Compound	Space group	Case	Method	Remark	Result
InAl4PSb4	I-4	(100) surface, 4.8 Å film	r2SCAN	-	mean distance to the nearest neighbour 2.635 Å; distance between the film's outermost nuclei 3.844 Å; shortest distance between two atoms 2.417 Å
CsRbLi2Br4	Amm2	-	HSE06	-	lattice constant a 7.798 Å; lattice constant b 4.434 Å; lattice constant c 15.59 Å
tetragonal YLuNi8Cd2	P-4m2, No. 115	-	PBEsol	doubtful: the cell may not be fully relaxed	volume 14 Å³ per atom
SrSn4Se5	C2/m	P substituting for Se (site 2 of 3), 1 in 15	AK13	-	calculated gap between filled and empty levels 0.000 eV